Calculated properties

crystal & space group & functional & volume [Å³/atom] \\
\hline
HfPd5 intermetallic & #65 & DFT (r2SCAN) & 15.6 \\